Calculated properties

r²SCAN gives cubic BN (F-43m) with a 3.12% C fraction on the B sublattice (2.7×10²¹ cm⁻³) (non-SOC calculation, ordered array of charge-neutral dopants, undoped r2SCAN cell parameters, dopant point group 3m) (remark: not checked against measurements; one dopant per cell can't show mixed charge states) a number of delocalized host-band carriers per dopant atom of 0.00.
r2SCAN+rVV10 predicts that a C atom (in C6H16HfN2; bonded to 2 H, N and C; one of 2 alike) of the adsorbed product of the step O-H* + O-Hf(NEtMe)3* → (O)2Hf(NEtMe)2* + HNEtMe (earlier: Hf(NEtMe)4 binds at O-H and loses NEtMe as HNEtMe) on amorphous Ta₂O₅ with a surface OH density of 4.7 nm⁻² (0.79 nm⁻² coverage) (remark: one small patch, and a learned potential made the glass; the surface is metastable, as it has a lower form; the product may have lower forms) has a bond distance R(C–H) of 1.10 angstrom, a bond distance R(C–N) of 1.45 angstrom, a carbon–carbon bond length of 1.52 angstrom and a height above the topmost non-hydrogen atom of the adsorbate-free surface of 1.6 angstrom.